Computed values

HfCo2PdSi4 [Pm], -2.25% biaxial strain in the (010) plane by PBE → DOS within ~0.2 eV of EF 0.485 states/eV per atom, elastic strain energy 9.608 meV per atom, mean biaxial stress (tension positive) -4.351 GPa
In4N3As [#25], at 10 GPa by LDA → DOS within ~0.2 eV of EF 0.094 states/eV per atom
Zr2Nb3C2N3 [#160], -2% biaxial strain in the (11-20) plane by LDA → DOS within ~0.2 eV of EF 0.334 states/eV per atom
RuNiAl3 [#107], at 7.5 GPa by PBEsol → DOS within ~0.2 eV of EF 0.315 states/eV per atom
La4O3Te3 [#10] by PBEsol → DOS within ~0.2 eV of EF 0.220 states/eV per atom
Ni3Pt [#221], on the lattice of Ni3Fe by PBEsol → DOS within ~0.2 eV of EF 1.590 states/eV per atom, spin polarisation in the vicinity of the Fermi level -47.96 %, largest local spin magnetic moment μ_spin 0.524 Bohr magnetons, Drude plasma energy ħω_p averaged over directions 6.982 eV, orientation-averaged ρλ product 4.265 10⁻¹⁶ Ω m²
SnSiGe2 [P3m1] by LDA → DOS within ~0.2 eV of EF 0.063 states/eV per atom
ZrVSiGe [#6] by RPBE → DOS within ~0.2 eV of EF 0.737 states/eV per atom
ZnPTe3 [#148], on the lattice of MnPTe3 by rev-vdW-DF2 (remark: doubtful) → DOS within ~0.2 eV of EF 0.146 states/eV per atom
RuMo2 [#139] by vdW-DF-cx → DOS within ~0.2 eV of EF 0.776 states/eV per atom, average vF 6.096 10⁵ m/s
Hg3P2 [#224] by r2SCAN → DOS within ~0.2 eV of EF 0.331 states/eV per atom
FeTe [#225] by LDA (remark: not the ground state) → DOS within ~0.2 eV of EF 2.148 states/eV per atom, average vF 2.309 10⁵ m/s, spin polarisation in the vicinity of the Fermi level -73.29 %, largest local spin magnetic moment μ_spin 2.289 Bohr magnetons, relative energy vs. the P63/mmc polymorph 380.7 meV per atom; vs experiment: FeTe (P4/nmm): ordered moment 2.3 μB (for Fe, approximate)
TiVSi2 [#47] by LDA → DOS within ~0.2 eV of EF 0.697 states/eV per atom, average vF 3.665 10⁵ m/s
In4PbSi [#160] by PBE → DOS within ~0.2 eV of EF 0.413 states/eV per atom
Ag3Au5 [#139], -1% biaxial strain in the (110) plane by PBEsol (remark: doubtful: the k-mesh, or the interpolation on it, may be too coarse) → DOS within ~0.2 eV of EF 0.283 states/eV per atom
rock-salt InTe, at 1 GPa by PBE → DOS within ~0.2 eV of EF 0.480 states/eV per atom
RuIrSi4 [P4/mmm], on the lattice of RuCoSi4 by PBE → DOS within ~0.2 eV of EF 0.557 states/eV per atom
ZrCo3B2 [#191] by WC → DOS within ~0.2 eV of EF 0.519 states/eV per atom
HfZr2S6 [#71] by PBEsol → DOS within ~0.2 eV of EF 0.203 states/eV per atom
TiMoC [#119] by PBE → DOS within ~0.2 eV of EF 0.594 states/eV per atom
TiMnGa2 [#65], +2.25% biaxial strain in the (001) plane by r2SCAN → DOS within ~0.2 eV of EF 0.604 states/eV per atom, spin polarisation in the vicinity of the Fermi level 5.13 %, largest local spin magnetic moment μ_spin 3.322 Bohr magnetons
Mg2HgZnO4 [#123], +0.5% biaxial strain in the (100) plane by r2SCAN → DOS within ~0.2 eV of EF 0.084 states/eV per atom, elastic strain energy 0.161 meV per atom, mean biaxial stress (tension positive) 0.655 GPa
NiAs-type MoN [#194], -2.4% biaxial strain in the (10-10) plane by optB88-vdW → DOS within ~0.2 eV of EF 0.455 states/eV per atom, average vF 7.060 10⁵ m/s
SrTi3O6 [#123] by TPSS → DOS within ~0.2 eV of EF 0.299 states/eV per atom, spin polarisation in the vicinity of the Fermi level 68.22 %, largest local spin magnetic moment μ_spin 1.581 Bohr magnetons